Computed values

Q: What does scalar-relativistic Hartree-Fock give for the He + Ru system (two neutral atoms in free space) (lowest-lying state found, measured from the free-atom dissociation limit) (remark: not checked against measurements)?
A: The pair potential V(r) at r = 1.3 Å is 5.209 eV, the pair potential V(r) at r = 1.4 Å is 3.607 eV, the pair potential V(r) at r = 1.5 Å is 2.519 eV, the pair potential V(r) at r = 1.6 Å is 1.833 eV, the pair potential V(r) at r = 1.8 Å is 1.036 eV and the pair potential V(r) at r = 2 Å is 0.631 eV.

Task: estimate the LAK on r²SCAN geometries result for an In atom (bonded to 5 O; 2.50 Å from the defect) at interstitial H (charge -1; as a hydroxyl; nearest metals Zn at 2.4 Å, In at 2.5 Å, In at 2.5 Å, In at 2.6 Å and In at 2.9 Å) in amorphous mixed oxide of indium, gallium and zinc in the atomic proportions 2:3:1 (remark: such values missed their lab check, which had only other elements; a learned potential made the glass; metals trap two of the electrons, and in HSE06 such forms are almost never as stable as charge +1; includes a lasting rearrangement of the glass).
Answer: ¹¹⁵In nuclear quadrupole coupling constant (C_Q) 117 MHz

Q: What does r²SCAN+rVV10 give for the band of the torsion of OH bonded to Hf (mixed with the Hf-O stretch of OH bonded to Hf; one mode per cell) at the reacting site before the step O-H* + SiMe3(NMe2) → O-SiMe3* + HNMe2 on HfO2(-111) (monoclinic, hydroxylated, terminal OH 2.3/nm², bridging OH 2.3/nm²) (1.3 nm² per periodic cell) (remark: such values missed their lab check in r2SCAN+rVV10)?
A: The ω_harm is 534 cm⁻¹.

Q: What does rev-vdW-DF2 give for scission of surface-bound Pt(CH3)(CO) into surface-bound Pt(CH3) and CO on Pt(111) (remark: this method puts whole depositions too far uphill)?
A: The reaction energy E_rxn, non-interacting separate adsorbates is 0.00 eV.

Q: What does HSE06-D3//r²SCAN+rVV10 give for GeF4 on the (101) face of low-cristobalite SiO2 bearing 4.9 single silanol groups per nm² (coverage 0.61 per nm², reacted: split into GeOHF3 (with OH from the surface, unbound) and F (on Si), 1 Ge-F bond opened) (remark: the same calculation in r2SCAN+rVV10 missed its lab check; other products may be lower)?
A: The energy change on reactive adsorption of the gas-phase molecule (negative if exothermic) is -0.92 eV.

Q: What does r²SCAN+rVV10 give for Ca-doped polar orthorhombic ZrO2 (Pca2₁) with Ca on 3.12% of cation sites and charge-compensating vacancies on 1.56% of O sites ((111) growth plane, -1% biaxial strain, disorder represented by a single quasi-random Zr31CaO63 supercell)?
A: The mean net Bader charge of Ca is 1.58 e, the mean net Bader charge of Zr is 2.68 e and the mean net Bader charge of O is -1.35 e.

Q: What does HSE06+rVV10 on r²SCAN+rVV10 geometries give for single Rh atom on Se-deficient freestanding monolayer 1T-PtSe2, one Se atom removed from the top surface (remark: not checked against measurements; from below, a trap on the path costs more to leave)?
A: The permeation barrier through the sheet from the upper side, relative to the adsorption site where the atom lands is 2.44 eV and the penetration barrier from below, relative to the landing site is 0.98 eV.

Task: estimate the PBEsol on HSE06 geometries result for interstitial C (charge -2; 6.5 Å into the 4H-SiC from the interface; nearest its centre are C at 0.0 Å, C at 1.5 Å and Si at 1.7 Å) in a stack of SiO2 on 4H-SiC(11-20) (remark: atoms' shifts narrowly missed their lab check; one small model of the interface).
Answer: defect-induced initial-state ΔEB(C 1s) for one atom at a distance of 3.2 Å from the defect center -0.58 eV, defect-induced Si 2p core-level binding energy shift (initial-state approximation, mean of 2 atoms at 3.3 Å from the defect centre) -0.56 eV and defect-induced initial-state ΔEB(Si 2p) for one atom at a distance of 3.7 Å from the defect center -0.90 eV

Q: What does ωB97M-V//r²SCAN+rVV10 give for (benzene)(1,3-cyclohexadiene)ruthenium adsorbed on Si(100)-(2×1) with two H per dimer, one on each dimer atom (in-plane cell area 1.18 nm²) (remark: not checked against measurements)?
A: The molecular adsorption energy, E(surface + molecule) − E(surface) − E(molecule) is -0.71 eV.

Task: estimate the HSE06 on r²SCAN geometries result for an In atom (bonded to 5 O; 3.67 Å from the defect) at interstitial H (charge -1; as H on metal; nearest metals Zn at 1.5 Å, Ga at 2.1 Å, In at 2.6 Å, In at 3.2 Å and Ga at 3.5 Å) in amorphous mixed oxide of indium, gallium and zinc in the atomic proportions 2:1:1 (remark: such values missed their lab check, which had only other elements; a learned potential made the glass; usually not the lowest form at this charge; the sign means little, as η is near 1).
Answer: ¹¹⁵In nuclear quadrupole coupling constant (C_Q) 173 MHz

Task: estimate the vdW-DF2 result for C2H2 on a (2×2)-O overlayer at fcc hollows on Ir(111), θ_O = 1/4 ML (coverage 0.98 × 10¹⁴ cm⁻², molecular state) (remark: not checked against measurements; a bond of the surface opens).
Answer: binding energy to the surface (negative if bound) -1.80 eV

Q: What does r²SCAN+rVV10 give for the 180° DW on (10-10) in wurtzite-type ZnS ((10-10) inversion domain boundary, IDB* structure, εxx = εyy = -4% with z ∥ c) (remark: not checked against measurements; small changes of the gap are unreliable)?
A: The calculated electronic band gap (of a single domain, on the supercell's k-mesh) is 2.67 eV, the calculated electronic band gap (with the walls, on the supercell's k-mesh) is 2.75 eV, the VBM energy measured from the VBM of a single domain is 0.00 eV and the ΔEc relative to a single domain is 0.08 eV.

Q: What does LDA give for perovskite CaTiO3 ((001) film at +3% biaxial strain, space group Pmn21, pseudocubic axes a ≤ b, single domain at 0 K and fixed strain) (remark: the same calculation in r2SCAN+rVV10 missed its lab check; the cell is polar, so this may be a frozen ferroelectric's response; r2SCAN+rVV10 overestimates undoped CaTiO3's permittivity)?
A: The lowest principal static dielectric constant is 44.6, the median eigenvalue of the static permittivity tensor εs is 54.2 and the max. principal static k-value is 60.0.

Q: What does r²SCAN on r²SCAN+rVV10 geometries give for an isolated slab with 16 metal-atom layers built from bulk P42/nmc ZrO2 in the (112) orientation (hkl relative to a 3.6 Å × 3.6 Å × 5.2 Å cell, unpassivated) (remark: not checked against measurements)?
A: The γ_surf (mean of both faces) is 1.65 J/m², the energy with respect to the bulk monoclinic (P21/c) phase is 318.3 meV per cation, the energy of the parent bulk crystal relative to the bulk monoclinic (P21/c) phase is 79.8 meV per cation and the magnitude of the vacuum-level step across the film is 0.01 eV.

Task: estimate the r²SCAN+rVV10//rev-vdW-DF2 result for Ta(N(CH3)2)4 adsorbed on Si-terminated TaSi2(10-12) (remark: the same calculation in rev-vdW-DF2 missed its lab check).
Answer: formation energy referenced to solid Ta and gas-phase CH4, NH3 and H2 5.51 eV

Q: What does LAK on r²SCAN geometries give for an O atom (neighbours Ga at 1.86 Å (which has 4 O), Zn at 1.98 Å (5 O), Ga at 2.09 Å (6 O), In at 2.39 Å (3 O); 3.49 Å from the defect) at an O vacancy (charge 0; the missing O was bonded to 1 In, 1 Ga and 2 Zn; nearest metals In at 1.5 Å, Ga at 1.8 Å, Zn at 2.2 Å, Zn at 2.7 Å and Ga at 3.5 Å) in InGaZnO4 quenched into the amorphous state at 3 K ps⁻¹ (remark: such values missed their lab check; a learned potential made the glass; includes a lasting rearrangement of the glass)?
A: The electric quadrupole coupling constant C_Q of the O-17 nucleus is 2.89 MHz and the EFG tensor asymmetry is 0.76.